Simulation summary

We ran PET-MAD-S 1.6 (machine-learned potential) on ScGaAl2N4 (P2/m) and found that its lowest optical phonon at the zone centre (negative if imaginary) is 154.2 cm⁻¹.

When Zn4SeS3 (P-43m) is calculated with DFT (PBEsol), the lowest optical phonon at the zone centre (negative if imaginary) is 83.59 cm⁻¹, the mean electronic relative permittivity is 6.379, the long-wavelength refractive index (mean over directions) is 2.526 and the birefringence (extraordinary less ordinary index) is 0.000.

We ran DFT (PBEsol) on ZrTiO4 (I-4m2) ((001) biaxial strain, ε = -1%) and found that its lowest optical phonon at the zone centre (negative if imaginary) is -84.62 cm⁻¹ and its mean electronic relative permittivity is 5.577.

When θ-CuGa2 (+4.5% (001) biaxial strain, out-of-plane dimension fixed) is calculated with DFT-LDA, the lowest optical phonon at the zone centre (negative if imaginary) is 68.20 cm⁻¹.

We ran DFT (PBE) on SrCdF4 (R-3m) and found that its lowest optical phonon at the zone centre (negative if imaginary) is 80.14 cm⁻¹.

When TaWN2 (Pmm2) is calculated with PET-OMat-S (machine-learned potential), the lowest optical phonon at the zone centre (negative if imaginary) is 142.2 cm⁻¹.

When MgTe3 (P-42_1m) is calculated with DFT (PBEsol), the lowest optical phonon at the zone centre (negative if imaginary) is 29.84 cm⁻¹.

We ran PET-OMat-S (machine-learned potential) on MnPdTi2O6 (R3) and found that its lowest optical phonon at the zone centre (negative if imaginary) is 144.7 cm⁻¹.

When BiAs (R3m) is calculated with PET-OMAD-S (machine-learned potential), the lowest optical phonon at the zone centre (negative if imaginary) is 103.3 cm⁻¹.

We ran PBE+D3(BJ) on Ga2TeSe (P-3m1) (-1.2% uniaxial strain parallel to [0001]) and found that its lowest optical phonon at the zone centre (negative if imaginary) is 21.60 cm⁻¹.

We ran DFT (PBEsol) on MgCdHgTe3 (P3m1) and found that its lowest optical phonon at the zone centre (negative if imaginary) is 20.87 cm⁻¹.

We ran DFT (PBEsol) on Ge3S2Se (Immm) and found that its lowest optical phonon at the zone centre (negative if imaginary) is -96.70 cm⁻¹.

When hexagonal diamond Si (P6_3/mmc) ((0001) biaxial strain, ε = +1.5%) is calculated with DFT-LDA, the lowest optical phonon at the zone centre (negative if imaginary) is 92.94 cm⁻¹.

When TiTaO4 (P-4m2) is calculated with SevenNet-l3i5 (machine-learned potential), the lowest optical phonon at the zone centre (negative if imaginary) is -79.09 cm⁻¹.

When Ni2GaAl (Fm-3m) is calculated with DFT (PBEsol), the lowest optical phonon at the zone centre (negative if imaginary) is 161.3 cm⁻¹.

When LaFeSi (P4/nmm) (-1.5% uniaxial strain parallel to [001]) is calculated with DFT (PBEsol), the lowest optical phonon at the zone centre (negative if imaginary) is 98.31 cm⁻¹.

When NaLaHf2O6 (P4/mmm) is calculated with MACE-MPA-0 (machine-learned potential), the lowest optical phonon at the zone centre (negative if imaginary) is -71.83 cm⁻¹.

When NiSi2 (Fm-3m) is calculated with DFT (PBE), the lowest optical phonon at the zone centre (negative if imaginary) is 297.8 cm⁻¹.

When MnFe2NiGe2 (P3m1) is calculated with MACE-MPA-0 (machine-learned potential), the lowest optical phonon at the zone centre (negative if imaginary) is 93.37 cm⁻¹.

When Co3SeSi2S (R3m) is calculated with PET-OMat-S (machine-learned potential), the lowest optical phonon at the zone centre (negative if imaginary) is -71.62 cm⁻¹.

We ran SevenNet-0 (machine-learned potential) on Pb2HfZrO6 (P4/mmm) and found that its lowest optical phonon at the zone centre (negative if imaginary) is -127.9 cm⁻¹.

We ran PET-OMat-S (machine-learned potential) on a 2D sheet of GeNBr and found that its lowest optical phonon at the zone centre (negative if imaginary) is 46.28 cm⁻¹.

We ran DFT-LDA on GaAlNAs (P3m1) (constrained to the GaAlNP lattice) (remark: doubtful: differences from other cells or methods may come from unequal k-meshes, smearings or other settings) and found that its lowest optical phonon at the zone centre (negative if imaginary) is 74.19 cm⁻¹.

We ran GFN1-xTB (tight binding) on zinc-blende BP ((001) biaxial strain, ε = +2.25%) and found that its lowest optical phonon at the zone centre (negative if imaginary) is 754.6 cm⁻¹.